DFT results

Ag2CdGeSSe3 (space group P1) by TPSSh → theoretical bandgap energy 0.84 eV
CaVF$_5$ (space group Immm) by SevenNet-0 (machine-learned potential) (remark: not the ground state) → shear modulus (VRH average) 28.75 GPa, polycrystalline Young's modulus (Hill) 75.72 GPa, highest phonon frequency at q = 0 for the cell used in the calculation 613.2 cm⁻¹, ν (Hill average) 0.317, v$_L$ (polycrystal) 6.165 km/s, aggregate shear-wave velocity V$_S$ 3.192 km/s
CsScH2P2O8 (space group P21/c, #14), under uniaxial strain of +3% in the [100] direction by r2SCAN+D3(BJ) → electron band mass 5.74 mₑ
LiVPtHg (space group F-43m), on the lattice of LiVPtZn by DFT-HSE06 → theoretical direct band gap 0.941 eV, shear modulus (VRH average) 50.45 GPa, polycrystalline Young's modulus (Hill) 142.2 GPa, second-order elastic constant C$_{11}$ 286.7 GPa, second-order elastic constant C$_{12}$ 248.6 GPa, second-order elastic constant C$_{44}$ 94.54 GPa